DFT results

titanium iridium bismuth antimonide (Ti2Ir2BiSb) (No. 115) by DFT-LDA → average volume per atom 19.3 A^3/atom